Computed values

Crystal	Symmetry	Case	Theory	Remark	Result
β-Si3N4	-	technetium dopant on a silicon site, total magnetization (μB): 1 for q = 0, 0 for q = -1	hybrid DFT (HSE06)	-	configuration-coordinate difference ΔQ between the q = 0 and q = -1 equilibrium geometries 1.40 amu^½ Å; ΔR_max between charge states 0 and -1 0.11 Å
bixbyite Y2O3	-	hafnium dopant on an yttrium site paired with a hafnium dopant on an yttrium site, charge -1, spin 1/2, on the Y site with 6 O at a mean 2.28 Å and the Y site with 6 O at a mean 2.28 Å, about C1 symmetry, nucleus: Hf with 5 O at 2.07 to 2.26 Å, part of the defect, 3.88 Å from the atom with the most spin	DD-PBE0 on HSE06 geometries	hardly checked against measurements for such a metal; the isotropic part lacks core polarization	A_iso(¹⁷⁷Hf) -0.87 MHz; ¹⁷⁷Hf anisotropic hyperfine parameter b (A∥ = a + 2b) 0.32 MHz
wurtzite AlN	P63mc	sulfur dopant on a nitrogen site paired with a vacant nitrogen site, charge +1, spin 1/2, about C1 symmetry, nucleus: Al with 3 N at 1.88 to 1.90 Å, 2.67 Å from the atom with the most spin	r²SCAN on HSE06 geometries	-	²⁷Al quadrupolar coupling constant 9.08 MHz; Voronoi spin population of the atom 0.135 electrons
amorphous Si4O5N2	-	reaction Si-N + HBr → Si-Br + H-N of one molecule with one Si-N bond, at one 1.75 Å bond picked for a low transition state, with the attacked Si bonded to 2 O and 2 N, and the leaving N to 3 Si at angles of 115° and 129° to the bond, in the product	r²SCAN+rVV10	a learned potential made the glass; the attacked bond doesn't fully break	distance between the attacked Si and the leaving N 1.94 Å; interatomic distance from the attacked Si center to the Br of the reacting molecule 2.48 Å; distance of the transferred hydrogen atom from the molecule's bromine atom 2.23 Å; distance d(N–H) between the leaving and transferred atoms 1.04 Å
one Cr atom on free-standing pristine monolayer 1H-WSe2, at 4% biaxial tension	-	at the transition state for passing through	r²SCAN+rVV10	the top is a crossing of two electronic states	E_def(sheet) 3.01 eV
amorphous Ga2O3	-	O atom (bonded to 4 Ga; 2.34 Å from the defect) at an O vacancy (charge 0; the missing O was bonded to 3 Ga; nearest metals Ga at 1.4 Å, Ga at 1.7 Å, Ga at 2.5 Å, Ga at 3.3 Å and Ga at 3.4 Å)	DFT (r2SCAN)	not checked against measurements; a learned potential made the glass; with the core hole its sign may differ	O 1s XPS binding energy shift (initial-state approximation) referenced to the mean of all O sites in the defect-free film 0.38 eV; initial-state ΔBE(O 1s) vs. the same atom without the defect 0.17 eV
amorphous Ga-Zn oxide (Ga:Zn = 5:1)	-	Ga atom (neighbours O at 1.80, 1.81, 1.84 and 1.89 Å; nearest metal Ga at 3.13 Å; 2.36 Å from the defect) at interstitial H (charge +1; as a hydroxyl; nearest metals Ga at 2.4 Å, Zn at 2.5 Å, Zn at 2.5 Å, Ga at 2.6 Å and Ga at 2.8 Å)	r²SCAN ΔSCF	not checked against measurements; a learned potential made the glass; without the cell's charged background, about 0.2 eV higher per unit of positive charge	gallium 2p core-level binding energy minus its mean value in the film without defects -0.16 eV
the reaction Mo(CO)2* → Mo(CO)* + CO* on Mo(110) precovered with 11.6 C per nm²	-	1.12 nm² cell	rev-vdW-DF2	the layer has a lower arrangement that the search missed; the surface itself rearranges; counts from the reactant's rearranged layer; the search may have missed a lower arrangement of the layer; may include a further rebuilding of the surface	molybdenum-carbon distance in the activated complex (bond being broken) 2.59 Å; magnitude of the TS imaginary frequency with the slab atoms held fixed 28 1/cm; net Bader charge of the adsorbate at the transition state -0.84 e; zero-point energy correction to the forward activation energy -0.03 eV
F on Al3Ta(110), Al-terminated and precovered with 17.2 F adatoms/nm²	-	simulation cell of 1.4 nm² in the surface plane	rev-vdW-DF2	the surface itself rearranges; the layer rearranges into a lower form than its reference; the layer has a lower arrangement that the search missed; may include a further rebuilding of the surface; the layer is metastable	work function change upon adsorption, ΔΦ 0.14 eV; highest harmonic wavenumber of the adsorbate 426 1/cm
bixbyite In2O3	Ia-3	Ti on In's site next to interstitial O, charge +1, on the In site with 6 O at 2.13 to 2.23 Å, atom: O with 1 O at 1.47 Å, 1 Ti at 1.98 Å and 1 In at 2.18 Å, part of the defect	r²SCAN ΔSCF	such values missed their lab check	O 1s core-level shift relative to the perfect crystal 2.59 eV; initial-state contribution to the O 1s core-level shift relative to the perfect crystal 2.27 eV; final-state relaxation contribution to the O 1s BE shift from the perfect-lattice value 0.32 eV
monoclinic HfO2	-	indium dopant on a hafnium site paired with a niobium dopant on a hafnium site, total magnetic moment 1 μB for q = -1 and 2 μB for q = -2, metastable configuration at q = -1	HISS	the pair isn't bound at some charges	configuration-coordinate difference ΔQ between the q = -1 and q = -2 equilibrium geometries 1.45 amu^½ Å; ΔR_max between charge states -1 and -2 0.11 Å
the aqueous cleavage of the Si-H bond of Si(OSiH3)(SiH3)2-H (a cluster model of silicon's native oxide) by NH2O⁻	-	3 further explicit waters, etchant at 1 mol/L, associative path	LC-ωPBE-D3(BJ)/SMD//B3LYP-D4	this method missed its lab check	free energy of activation ΔG_act (25 °C, max. rise from reactants or any prior minimum) 66.8 kJ/mol; common logarithm of the transition-state theory (TST) rate per bond per second in 1 molar etchant at 25 °C 1.1